Relaxed structures from a DFT study of interstitial Ta in GaN (P63mc)

They can include metastable forms and reference structures, such as a clean host or a free molecule. Learned potentials proposed many of the starting structures, and made any amorphous part.

A periodic cell (Ga78N78Ta, charge +1), relaxed in HSE06:
157
Lattice="11.1438 -2.7574 5.1846 -1.592 -8.2721 10.3692 6.3679 -5.5148 -10.3692" pbc="T T T"
N 7.957 -6.418 -8.413
Ga 6.368 -7.351 -7.788
N 6.375 -7.352 -5.843
N 9.555 -7.345 -5.809
N 12.743 -7.337 -5.836
N 4.787 -4.6 -5.821
Ga 6.359 -9.184 -5.202
Ga 9.545 -9.185 -5.181
Ga 4.793 -6.436 -5.183
Ga 7.946 -6.405 -5.231
Ga 11.16 -6.412 -5.22
N 6.362 -9.186 -3.252
N 12.754 -9.185 -3.251
N 7.954 -6.39 -3.287
N 11.182 -6.41 -3.272
N 9.549 -9.186 -3.159
N 15.923 -9.197 -3.236
N 4.868 -6.427 -3.234
N 3.213 -3.665 -3.225
N 6.371 -3.657 -3.236
Ga 9.557 -7.259 -2.766
Ga 7.901 -10.161 -2.66
Ga 11.199 -10.163 -2.69
Ga 4.793 -10.134 -2.592
Ga 14.341 -10.109 -2.59
Ga 6.42 -7.353 -2.6
Ga 12.749 -7.354 -2.607
Ga 15.921 -7.367 -2.59
Ga 4.807 -4.596 -2.59
Ga 7.959 -4.563 -2.608
N 11.183 -10.17 -0.756
N 9.512 -7.138 -0.812
N 7.865 -10.182 -0.7
N 12.761 -7.356 -0.654
N 7.935 -4.543 -0.653
N 6.355 -12.895 -0.643
N 4.762 -10.121 -0.646
N 14.356 -10.12 -0.649
N 3.217 -7.369 -0.618
N 6.372 -7.349 -0.643
N 4.773 -4.587 -0.635
N 11.141 -4.592 -0.625
N 3.184 -1.836 -0.631
Ta 9.512 -9.02 -0.368
Ga 4.775 -11.953 -0.002
Ga 7.939 -11.985 -0.004
Ga 11.164 -11.964 0.009
Ga 14.34 -11.955 -0.005
Ga 3.182 -9.206 0.017
Ga 6.326 -9.183 0.026
Ga 12.772 -9.208 -0.004
Ga 4.78 -6.421 0.009
Ga 7.889 -6.354 0.011
Ga 11.188 -6.422 -0.016
Ga 14.347 -6.44 0.004
Ga 3.192 -3.664 0.023
Ga 6.347 -3.636 -0.004
Ga 1.586 -0.933 0.004
N 8.747 -8.716 1.464
Ga 10.72 -8.593 1.681
N 4.76 -11.953 1.95
N 7.961 -11.903 1.941
N 7.785 -6.24 1.949
N 6.308 -3.602 1.949
N 9.533 -14.662 1.956
N 11.205 -12.008 1.969
N 14.362 -11.976 1.951
N 3.122 -9.191 1.963
N 6.185 -9.176 1.961
N 12.988 -9.212 1.961
N 11.1 -6.516 1.971
N 1.591 -6.416 2.001
N 4.721 -6.399 1.958
N 3.167 -3.652 1.97
N 9.551 -3.687 1.955
Ga 7.834 -10.045 2.517
Ga 12.792 -12.923 2.6
Ga 6.364 -12.844 2.578
Ga 9.553 -12.827 2.593
Ga 14.483 -10.152 2.614
Ga 4.683 -10.127 2.612
Ga 3.163 -7.36 2.604
Ga 6.283 -7.337 2.576
Ga 1.588 -4.581 2.612
Ga 4.753 -4.568 2.601
Ga 11.13 -4.607 2.608
Ga 7.893 -4.461 2.611
Ga 3.18 -1.816 2.595
Ga 6.35 -1.785 2.584
Ga 12.857 -7.379 2.658
Ga 9.236 -7.127 2.722
Ga 11.405 -10.312 2.851
N 14.336 -15.638 4.54
N 6.376 -12.84 4.526
N 9.561 -12.846 4.541
N 7.98 -10.081 4.476
N 3.178 -7.364 4.547
N 6.363 -7.346 4.528
N 11.139 -4.615 4.549
N 12.747 -12.89 4.553
N 1.593 -10.119 4.569
N 4.766 -10.109 4.559
N 12.745 -7.364 4.58
N 9.504 -7.327 4.59
N 1.594 -4.593 4.569
N 4.768 -4.588 4.564
N 7.951 -4.576 4.554
N 11.226 -10.182 4.736
Ga 12.753 -14.721 5.188
Ga 4.779 -11.942 5.184
Ga 7.969 -11.922 5.156
Ga 3.18 -9.193 5.201
Ga 6.372 -9.186 5.163
Ga 9.579 -9.206 5.155
Ga 1.586 -6.449 5.166
Ga 4.764 -6.448 5.159
Ga 7.908 -6.404 5.232
Ga 11.142 -6.443 5.191
Ga 6.365 -3.652 5.174
Ga 9.553 -3.679 5.189
Ga 11.164 -12.02 5.27
Ga 12.795 -9.195 5.254
N 12.744 -14.715 7.139
N 7.964 -11.937 7.117
N 3.18 -9.187 7.149
N 6.376 -9.194 7.12
N 9.551 -9.19 7.118
N 1.586 -6.472 7.118
N 4.778 -6.473 7.1
N 11.14 -6.435 7.138
N 11.133 -11.972 7.197
N 7.947 -6.43 7.158
Ga 9.537 -12.861 7.789
Ga 12.717 -12.887 7.807
Ga 1.6 -10.107 7.786
Ga 4.779 -10.097 7.77
Ga 7.966 -10.104 7.766
Ga 11.137 -10.112 7.769
Ga -0.005 -7.384 7.775
Ga 3.187 -7.356 7.777
Ga 6.367 -7.368 7.779
Ga 9.548 -7.359 7.768
N 4.77 -10.082 9.724
N 7.967 -10.111 9.721
N 11.14 -10.118 9.726
N 6.378 -7.361 9.73
N 9.557 -7.361 9.719
N 3.188 -7.339 9.734
Ga 7.953 -11.943 10.368
Ga 11.145 -11.95 10.369
Ga 3.18 -9.176 10.37
Ga 6.378 -9.197 10.362
Ga 9.556 -9.195 10.362
N 11.13 -11.987 12.326
N 6.39 -9.221 12.314
N 9.567 -9.208 12.316
Ga 7.98 -10.12 12.96

A periodic cell (Ga78N78Ta, charge +2, net moment 1 μB), relaxed in HSE06:
157
Lattice="11.1438 -2.7574 5.1846 -1.592 -8.2721 10.3692 6.3679 -5.5148 -10.3692" pbc="T T T"
N 7.972 -6.453 -8.306
Ga 6.36 -7.361 -7.735
N 6.371 -7.352 -5.801
N 9.569 -7.356 -5.791
N 12.753 -7.361 -5.833
N 4.784 -4.61 -5.806
Ga 6.366 -9.185 -5.179
Ga 9.559 -9.187 -5.169
Ga 4.775 -6.441 -5.168
Ga 7.966 -6.432 -5.176
Ga 11.16 -6.435 -5.179
N 6.367 -9.201 -3.227
N 9.556 -9.187 -3.225
N 12.732 -9.195 -3.235
N 15.91 -9.197 -3.188
N 4.778 -6.447 -3.222
N 7.96 -6.441 -3.23
N 11.153 -6.446 -3.238
N 3.197 -3.714 -3.231
N 6.364 -3.678 -3.233
Ga 4.745 -10.063 -2.603
Ga 7.971 -10.069 -2.56
Ga 11.141 -10.111 -2.587
Ga 14.302 -10.116 -2.566
Ga 6.37 -7.353 -2.592
Ga 9.552 -7.352 -2.6
Ga 12.74 -7.36 -2.601
Ga 15.908 -7.355 -2.555
Ga 4.789 -4.615 -2.593
Ga 7.95 -4.603 -2.609
N 7.941 -4.606 -0.661
N 11.105 -4.636 -0.691
N 4.778 -10.066 -0.645
N 7.959 -10.109 -0.621
N 11.141 -10.107 -0.635
N 14.319 -10.097 -0.628
N 9.536 -7.369 -0.65
N 12.744 -7.356 -0.65
N 3.172 -7.33 -0.632
N 6.368 -7.349 -0.64
N 4.779 -4.604 -0.642
N 3.212 -1.858 -0.643
N 6.384 -12.857 -0.403
Ga 9.527 -3.689 -0.068
Ga 8.003 -11.925 0.042
Ga 11.151 -11.937 0.011
Ga 14.315 -11.924 0.001
Ga 3.176 -9.157 -0.007
Ga 6.384 -9.164 0.012
Ga 9.554 -9.192 0.01
Ga 12.728 -9.188 0.006
Ga 11.131 -6.477 -0.042
Ga 14.34 -6.459 0.002
Ga 4.779 -6.433 -0.003
Ga 7.958 -6.435 -0.009
Ga 3.202 -3.701 0.002
Ga 6.363 -3.681 -0.011
Ga 4.805 -11.762 0.189
Ga 1.76 -0.984 0.19
N 3.196 -9.183 1.939
N 11.121 -6.515 1.921
N 4.774 -6.434 1.948
N 7.954 -6.44 1.948
N 6.353 -3.678 1.945
N 9.515 -3.693 1.892
N 9.53 -14.703 1.96
N 7.974 -11.941 1.994
N 11.135 -11.939 1.961
N 14.304 -11.916 1.955
N 6.367 -9.194 1.963
N 9.543 -9.204 1.961
N 12.724 -9.193 1.956
N 1.579 -6.431 1.986
N 3.185 -3.677 1.953
N 4.766 -11.921 2.062
Ga 11.122 -4.7 2.424
Ga 6.387 -12.855 2.627
Ga 9.56 -12.866 2.611
Ga 12.722 -12.845 2.587
Ga 7.96 -10.107 2.615
Ga 11.137 -10.106 2.601
Ga 14.315 -10.089 2.597
Ga 3.192 -7.351 2.578
Ga 6.363 -7.352 2.587
Ga 9.525 -7.381 2.591
Ga 12.742 -7.37 2.586
Ga 1.591 -4.576 2.581
Ga 4.771 -4.604 2.59
Ga 7.935 -4.606 2.568
Ga 6.332 -1.847 2.585
Ga 4.776 -10.067 2.65
Ga 3.209 -1.862 2.651
N 14.396 -15.638 4.544
N 12.746 -12.87 4.547
N 1.651 -10.156 4.481
N 3.202 -7.361 4.531
N 6.366 -7.355 4.537
N 9.557 -7.339 4.549
N 12.734 -7.339 4.545
N 1.592 -4.57 4.532
N 4.767 -4.6 4.544
N 7.934 -4.605 4.529
N 11.16 -4.526 4.545
N 6.374 -12.866 4.565
N 9.567 -12.869 4.564
N 4.779 -10.1 4.578
N 7.967 -10.098 4.567
N 11.146 -10.106 4.56
Ga 1.676 -6.383 5.127
Ga 12.731 -14.702 5.172
Ga 4.779 -11.949 5.189
Ga 7.965 -11.947 5.18
Ga 11.148 -11.942 5.194
Ga 3.184 -9.193 5.19
Ga 6.37 -9.183 5.191
Ga 9.559 -9.188 5.196
Ga 12.726 -9.182 5.196
Ga 4.789 -6.435 5.187
Ga 7.944 -6.444 5.173
Ga 11.151 -6.434 5.173
Ga 6.345 -3.681 5.185
Ga 9.441 -3.737 5.283
N 12.747 -14.725 7.111
N 7.952 -11.954 7.124
N 3.171 -9.189 7.141
N 6.355 -9.181 7.134
N 1.685 -6.383 7.135
N 4.787 -6.433 7.138
N 7.952 -6.42 7.118
N 11.151 -6.411 7.113
N 11.151 -11.944 7.168
N 9.557 -9.187 7.17
Ta -0.039 -7.374 7.171
Ga 9.533 -12.885 7.734
Ga 12.768 -12.887 7.732
Ga 7.933 -10.119 7.733
Ga 9.549 -7.315 7.731
Ga 1.613 -10.162 7.767
Ga 4.771 -10.117 7.763
Ga 11.141 -10.11 7.793
Ga 3.23 -7.364 7.806
Ga 6.374 -7.347 7.772
N 4.761 -10.117 9.715
N 7.906 -10.12 9.678
N 3.192 -7.352 9.748
N 6.368 -7.34 9.724
N 9.546 -7.278 9.666
N 11.125 -10.121 9.913
Ga 11.164 -12.099 10.207
Ga 9.433 -9.098 10.207
Ga 6.327 -9.177 10.326
Ga 3.204 -9.191 10.378
N 11.174 -12.177 12.124
N 9.368 -9.048 12.125
N 6.283 -9.161 12.288
Ga 7.855 -10.069 12.793
Ga 9.713 -10.933 14.183

A periodic cell (Ga78N78Ta, charge +5), relaxed in HSE06:
157
Lattice="11.1438 -2.7574 5.1846 -1.592 -8.2721 10.3692 6.3679 -5.5148 -10.3692" pbc="T T T"
N 7.974 -6.432 -8.429
Ga 6.359 -7.358 -7.785
N 12.731 -7.359 -5.82
N 6.36 -7.345 -5.837
N 9.549 -7.344 -5.814
N 4.777 -4.601 -5.83
Ga 6.366 -9.174 -5.19
Ga 4.772 -6.431 -5.19
Ga 7.942 -6.424 -5.204
Ga 11.152 -6.483 -5.134
N 7.935 -6.401 -3.257
N 6.347 -9.174 -3.228
N 12.754 -9.184 -3.227
N 15.924 -9.188 -3.241
N 9.521 -9.15 -3.208
N 4.778 -6.427 -3.238
N 11.168 -6.435 -3.213
N 3.198 -3.669 -3.232
N 6.363 -3.669 -3.24
Ga 7.919 -10.088 -2.657
Ga 11.137 -10.007 -2.731
Ga 9.534 -7.258 -2.663
Ga 4.765 -10.11 -2.6
Ga 14.35 -10.111 -2.599
Ga 15.917 -7.36 -2.592
Ga 6.362 -7.332 -2.6
Ga 12.759 -7.343 -2.576
Ga 4.782 -4.592 -2.59
Ga 7.944 -4.576 -2.587
Ga 11.32 -12.05 -0.996
N 6.225 -12.942 -0.709
N 9.54 -7.193 -0.697
N 9.546 -12.747 -0.555
N 11.039 -10.163 -0.553
N 4.77 -10.111 -0.642
N 7.96 -10.112 -0.632
N 14.3 -10.119 -0.644
N 12.725 -7.381 -0.627
N 3.191 -7.349 -0.622
N 6.37 -7.345 -0.639
N 4.779 -4.587 -0.635
N 7.943 -4.555 -0.638
N 11.152 -4.582 -0.641
N 3.192 -1.81 -0.633
Ga 7.705 -11.997 -0.277
Ga 9.463 -8.95 -0.277
Ga 4.69 -11.944 -0.014
Ga 14.367 -11.943 -0.001
Ga 3.18 -9.18 0.018
Ga 6.317 -9.16 0.002
Ga 12.756 -9.191 0.031
Ga 4.776 -6.418 0.014
Ga 7.909 -6.362 0
Ga 11.185 -6.389 -0.003
Ga 14.337 -6.442 0.002
Ga 3.199 -3.671 0.01
Ga 6.353 -3.656 0.003
Ga 1.56 -0.979 -0.008
Ta 9.801 -11.17 1.003
N 8.103 -11.922 1.844
N 4.791 -11.945 1.931
N 14.308 -11.939 1.948
N 9.601 -9.332 1.85
N 7.966 -6.463 1.948
N 11.154 -6.46 1.941
N 9.549 -3.685 1.948
N 9.55 -14.759 1.966
N 3.182 -9.185 1.967
N 6.355 -9.186 1.953
N 12.784 -9.168 1.97
N 1.608 -6.434 2.007
N 4.778 -6.436 1.977
N 3.193 -3.691 1.967
N 6.368 -3.693 1.958
N 11.108 -11.927 2.082
Ga 6.31 -12.906 2.585
Ga 12.802 -12.909 2.628
Ga 4.746 -10.118 2.593
Ga 14.376 -10.109 2.616
Ga 3.193 -7.357 2.624
Ga 6.358 -7.336 2.606
Ga 9.567 -7.304 2.581
Ga 12.773 -7.314 2.611
Ga 1.6 -4.593 2.609
Ga 4.779 -4.601 2.609
Ga 7.966 -4.596 2.583
Ga 11.132 -4.605 2.586
Ga 3.159 -1.882 2.605
Ga 6.389 -1.879 2.606
Ga 7.854 -10.055 2.679
Ga 9.505 -13.102 2.811
Ga 11.331 -9.954 2.823
N 14.288 -15.635 4.532
N 6.384 -12.851 4.508
N 4.771 -10.122 4.534
N 9.568 -7.393 4.504
N 7.964 -4.602 4.529
N 11.125 -4.626 4.535
N 9.551 -12.884 4.644
N 12.735 -12.868 4.555
N 1.592 -10.123 4.55
N 7.977 -10.126 4.554
N 3.192 -7.354 4.607
N 6.379 -7.365 4.575
N 12.752 -7.351 4.556
N 1.592 -4.586 4.567
N 4.777 -4.603 4.598
N 11.166 -10.095 4.657
Ga 7.998 -6.429 5.139
Ga 12.722 -14.713 5.198
Ga 4.767 -11.955 5.181
Ga 7.942 -11.959 5.23
Ga 11.17 -11.96 5.24
Ga 3.178 -9.219 5.173
Ga 6.35 -9.222 5.169
Ga 9.547 -9.184 5.237
Ga 11.153 -6.452 5.183
Ga 1.57 -6.424 5.159
Ga 4.792 -6.443 5.16
Ga 3.169 -3.665 5.167
Ga 6.394 -3.679 5.171
Ga 9.549 -3.683 5.176
Ga 12.792 -9.161 5.265
N 12.744 -14.705 7.144
N 6.384 -9.262 7.098
N 3.18 -9.202 7.144
N 8.04 -6.417 7.08
N 11.17 -6.434 7.13
N 7.963 -11.966 7.151
N 11.152 -11.948 7.163
N 9.552 -9.192 7.161
N 1.538 -6.426 7.157
N 4.804 -6.446 7.313
Ga 6.584 -7.469 7.625
Ga 3.091 -7.389 7.631
Ga -0.092 -7.394 7.688
Ga 9.564 -12.864 7.786
Ga 12.74 -12.872 7.789
Ga 1.581 -10.12 7.778
Ga 4.776 -10.121 7.777
Ga 7.982 -10.147 7.793
Ga 11.151 -10.113 7.794
Ga 9.603 -7.35 7.785
N 6.52 -7.436 9.609
N 4.761 -10.071 9.73
N 7.963 -10.123 9.73
N 11.141 -10.109 9.744
N 9.572 -7.344 9.729
Ga 9.541 -9.184 10.35
Ga 7.966 -11.95 10.368
Ga 11.15 -11.953 10.355
Ga 3.183 -9.199 10.394
Ga 6.382 -9.223 10.365
N 11.136 -11.978 12.308
N 6.344 -9.182 12.311
N 9.508 -9.178 12.301
Ga 7.941 -10.123 12.951

A periodic cell (Ga78N78Ta, charge +4, net moment 1 μB), relaxed in HSE06:
157
Lattice="11.1438 -2.7574 5.1846 -1.592 -8.2721 10.3692 6.3679 -5.5148 -10.3692" pbc="T T T"
N 7.969 -6.434 -8.43
Ga 6.361 -7.357 -7.785
N 12.729 -7.357 -5.821
N 6.36 -7.347 -5.835
N 9.547 -7.348 -5.818
N 4.778 -4.601 -5.83
Ga 6.371 -9.177 -5.186
Ga 4.772 -6.432 -5.19
Ga 7.944 -6.424 -5.204
Ga 11.147 -6.479 -5.138
N 7.936 -6.406 -3.256
N 6.355 -9.179 -3.226
N 9.521 -9.154 -3.221
N 12.755 -9.18 -3.233
N 15.924 -9.189 -3.241
N 4.776 -6.43 -3.237
N 11.162 -6.438 -3.213
N 3.197 -3.67 -3.235
N 6.363 -3.671 -3.242
Ga 11.136 -9.995 -2.7
Ga 9.531 -7.276 -2.65
Ga 4.769 -10.109 -2.6
Ga 7.93 -10.095 -2.629
Ga 14.346 -10.109 -2.601
Ga 15.923 -7.359 -2.593
Ga 6.363 -7.337 -2.6
Ga 12.758 -7.34 -2.579
Ga 4.781 -4.595 -2.593
Ga 7.945 -4.579 -2.589
Ga 11.32 -12.05 -0.997
N 6.226 -12.936 -0.704
N 9.534 -7.199 -0.692
N 4.772 -10.111 -0.642
N 7.972 -10.119 -0.626
N 11.068 -10.104 -0.605
N 14.302 -10.115 -0.645
N 3.19 -7.35 -0.624
N 12.731 -7.364 -0.63
N 6.37 -7.347 -0.64
N 4.778 -4.59 -0.637
N 7.941 -4.554 -0.64
N 11.151 -4.579 -0.644
N 3.182 -1.825 -0.637
Ga 7.702 -12.003 -0.179
Ga 9.468 -8.945 -0.175
Ga 4.691 -11.946 -0.014
Ga 14.365 -11.942 -0.002
Ga 3.185 -9.181 0.021
Ga 6.331 -9.168 0.005
Ga 12.752 -9.178 0.024
Ga 4.776 -6.422 0.012
Ga 7.91 -6.363 -0.001
Ga 11.179 -6.388 -0.006
Ga 14.338 -6.436 -0.001
Ga 3.194 -3.677 0.006
Ga 6.351 -3.656 0.001
Ga 1.558 -0.975 -0.01
Ta 9.921 -11.243 0.933
N 4.792 -11.947 1.932
N 8.07 -11.929 1.856
N 14.311 -11.942 1.948
N 9.589 -9.303 1.86
N 7.966 -6.46 1.949
N 11.153 -6.454 1.94
N 9.549 -3.684 1.945
N 9.544 -14.755 1.964
N 3.186 -9.185 1.968
N 6.361 -9.188 1.956
N 12.777 -9.167 1.968
N 1.608 -6.436 2.001
N 4.78 -6.436 1.973
N 3.192 -3.694 1.963
N 6.367 -3.689 1.957
N 11.131 -11.942 2.145
Ga 6.335 -12.893 2.576
Ga 12.802 -12.909 2.638
Ga 4.757 -10.117 2.589
Ga 7.896 -10.078 2.642
Ga 14.364 -10.109 2.612
Ga 3.196 -7.356 2.623
Ga 6.361 -7.345 2.604
Ga 9.567 -7.328 2.572
Ga 12.769 -7.316 2.605
Ga 1.598 -4.595 2.605
Ga 4.78 -4.603 2.607
Ga 7.965 -4.597 2.581
Ga 11.132 -4.604 2.584
Ga 3.159 -1.882 2.6
Ga 6.382 -1.869 2.603
Ga 9.47 -13.077 2.794
Ga 11.287 -9.938 2.802
N 14.286 -15.635 4.531
N 6.383 -12.854 4.509
N 1.593 -10.117 4.547
N 4.771 -10.122 4.532
N 7.978 -10.127 4.543
N 9.567 -7.391 4.503
N 7.962 -4.6 4.527
N 11.123 -4.625 4.534
N 9.545 -12.887 4.639
N 12.743 -12.871 4.567
N 11.163 -10.091 4.65
N 3.194 -7.351 4.601
N 6.376 -7.363 4.575
N 12.748 -7.355 4.552
N 1.592 -4.588 4.559
N 4.777 -4.604 4.592
Ga 7.997 -6.428 5.134
Ga 12.721 -14.715 5.2
Ga 4.771 -11.956 5.177
Ga 7.942 -11.953 5.225
Ga 11.165 -11.959 5.224
Ga 3.181 -9.214 5.172
Ga 6.358 -9.226 5.155
Ga 9.541 -9.186 5.23
Ga 11.15 -6.452 5.179
Ga 1.573 -6.424 5.163
Ga 4.79 -6.441 5.173
Ga 3.169 -3.668 5.169
Ga 6.389 -3.678 5.17
Ga 9.547 -3.683 5.175
Ga 12.785 -9.166 5.255
N 12.746 -14.704 7.145
N 6.383 -9.262 7.09
N 3.178 -9.205 7.137
N 1.54 -6.425 7.144
N 8.039 -6.415 7.077
N 11.168 -6.435 7.128
N 7.962 -11.965 7.15
N 11.15 -11.949 7.154
N 9.55 -9.191 7.159
N 4.802 -6.445 7.306
Ga 6.575 -7.466 7.613
Ga -0.079 -7.383 7.701
Ga 3.08 -7.395 7.663
Ga 9.562 -12.865 7.782
Ga 12.741 -12.869 7.784
Ga 1.58 -10.121 7.775
Ga 4.773 -10.12 7.772
Ga 7.979 -10.145 7.79
Ga 11.149 -10.114 7.789
Ga 9.601 -7.35 7.783
N 6.526 -7.439 9.595
N 4.759 -10.074 9.727
N 7.962 -10.122 9.729
N 11.141 -10.108 9.738
N 9.572 -7.343 9.729
N 3.14 -7.286 9.762
Ga 7.965 -11.949 10.365
Ga 11.15 -11.949 10.356
Ga 3.17 -9.203 10.387
Ga 6.378 -9.221 10.363
Ga 9.542 -9.184 10.351
N 11.135 -11.971 12.309
N 6.347 -9.182 12.311
N 9.512 -9.18 12.302
Ga 7.941 -10.122 12.949

A periodic cell (Ga78N78Ta, charge +3), relaxed in HSE06:
157
Lattice="11.1438 -2.7574 5.1846 -1.592 -8.2721 10.3692 6.3679 -5.5148 -10.3692" pbc="T T T"
N 7.959 -6.432 -8.422
Ga 6.36 -7.356 -7.78
N 9.539 -7.351 -5.811
N 12.713 -7.356 -5.822
N 6.356 -7.348 -5.828
N 4.767 -4.604 -5.827
Ga 6.42 -9.178 -5.172
Ga 9.556 -9.185 -5.178
Ga 11.134 -6.463 -5.152
Ga 4.762 -6.435 -5.189
Ga 7.94 -6.423 -5.196
N 6.36 -9.182 -3.211
N 9.528 -9.166 -3.21
N 12.738 -9.19 -3.219
N 15.918 -9.186 -3.236
N 4.763 -6.433 -3.236
N 7.93 -6.411 -3.248
N 11.153 -6.443 -3.218
N 3.187 -3.67 -3.23
N 6.352 -3.672 -3.237
Ga 4.764 -10.111 -2.595
Ga 7.94 -10.1 -2.597
Ga 14.337 -10.11 -2.604
Ga 11.127 -10.023 -2.606
Ga 15.91 -7.356 -2.591
Ga 6.354 -7.338 -2.594
Ga 9.526 -7.29 -2.635
Ga 12.747 -7.345 -2.581
Ga 4.77 -4.595 -2.591
Ga 7.941 -4.579 -2.591
Ga 11.659 -12.242 -0.87
N 6.165 -12.931 -0.695
N 9.5 -7.147 -0.683
N 4.757 -10.106 -0.638
N 7.967 -10.117 -0.603
N 14.283 -10.132 -0.644
N 10.991 -9.907 -0.595
N 3.18 -7.347 -0.63
N 6.355 -7.34 -0.633
N 12.738 -7.35 -0.63
N 4.77 -4.585 -0.635
N 11.169 -4.591 -0.645
N 7.926 -4.53 -0.64
N 3.162 -1.837 -0.631
Ga 7.603 -11.991 -0.065
Ga 9.408 -8.867 -0.067
Ga 14.461 -11.961 -0.005
Ga 4.651 -11.942 -0.007
Ga 6.318 -9.162 0.014
Ga 12.736 -9.158 0.033
Ga 4.762 -6.419 0.014
Ga 11.174 -6.393 -0.004
Ga 14.335 -6.427 0.003
Ga 7.884 -6.334 0.007
Ga 3.181 -3.678 0.012
Ga 9.573 -3.711 0.001
Ga 6.336 -3.636 0.001
Ga 1.543 -0.967 -0.003
Ta 10.05 -11.316 0.568
N 4.773 -11.947 1.938
N 8.016 -11.941 1.882
N 14.306 -11.945 1.936
N 9.574 -9.258 1.88
N 11.148 -6.445 1.943
N 9.546 -3.681 1.95
N 9.537 -14.724 1.973
N 3.178 -9.181 1.961
N 6.362 -9.19 1.964
N 12.748 -9.178 1.975
N 1.608 -6.433 1.992
N 4.778 -6.433 1.975
N 7.955 -6.443 1.959
N 3.197 -3.684 1.968
N 6.358 -3.673 1.956
N 11.062 -11.903 2.097
Ga 6.336 -12.883 2.588
Ga 12.746 -12.877 2.595
Ga 4.752 -10.115 2.585
Ga 7.934 -10.1 2.599
Ga 14.339 -10.109 2.604
Ga 3.194 -7.352 2.624
Ga 6.359 -7.347 2.609
Ga 9.562 -7.335 2.576
Ga 12.753 -7.327 2.607
Ga 1.609 -4.594 2.609
Ga 4.78 -4.6 2.615
Ga 7.955 -4.582 2.583
Ga 11.131 -4.6 2.591
Ga 3.161 -1.863 2.606
Ga 6.365 -1.848 2.6
Ga 9.473 -12.985 2.742
Ga 11.21 -9.987 2.749
N 14.256 -15.631 4.529
N 6.368 -12.856 4.524
N 12.723 -12.862 4.539
N 4.758 -10.125 4.528
N 7.983 -10.133 4.521
N 9.57 -7.384 4.507
N 7.952 -4.586 4.526
N 11.111 -4.623 4.539
N 9.537 -12.882 4.617
N 1.6 -10.11 4.55
N 11.151 -10.091 4.626
N 6.38 -7.366 4.587
N 12.742 -7.355 4.554
N 3.208 -7.347 4.603
N 1.624 -4.593 4.562
N 4.784 -4.612 4.599
Ga 6.365 -9.25 5.122
Ga 8.01 -6.416 5.115
Ga 12.697 -14.702 5.19
Ga 4.761 -11.957 5.18
Ga 7.941 -11.954 5.212
Ga 11.147 -11.951 5.211
Ga 14.309 -11.934 5.194
Ga 3.183 -9.201 5.189
Ga 9.537 -9.189 5.217
Ga 12.763 -9.173 5.237
Ga 11.148 -6.45 5.183
Ga 1.591 -6.425 5.183
Ga 4.797 -6.444 5.206
Ga 6.378 -3.674 5.188
Ga 9.537 -3.677 5.178
N 8.075 -6.402 7.049
N 12.734 -14.701 7.139
N 7.963 -11.979 7.143
N 11.148 -11.949 7.148
N 6.39 -9.304 7.054
N 11.182 -6.431 7.129
N 3.175 -9.188 7.151
N 9.552 -9.192 7.155
N 1.557 -6.424 7.153
N 4.845 -6.472 7.386
Ga 6.634 -7.505 7.52
Ga -0.066 -7.372 7.72
Ga 9.563 -12.874 7.779
Ga 12.737 -12.866 7.786
Ga 7.989 -10.161 7.786
Ga 1.578 -10.115 7.782
Ga 4.768 -10.114 7.765
Ga 11.154 -10.114 7.787
Ga 3.099 -7.376 7.76
Ga 9.619 -7.352 7.783
N 6.843 -7.622 9.47
N 8.014 -10.184 9.725
N 11.165 -10.112 9.738
N 4.756 -10.044 9.725
N 9.658 -7.354 9.728
N 2.93 -7.316 9.773
Ga 9.566 -9.195 10.347
Ga 11.156 -11.948 10.363
Ga 6.438 -9.294 10.359
Ga 3.136 -9.198 10.399
N 11.134 -11.963 12.316
N 6.343 -9.176 12.298
N 9.515 -9.179 12.3
Ga 7.939 -10.113 12.95
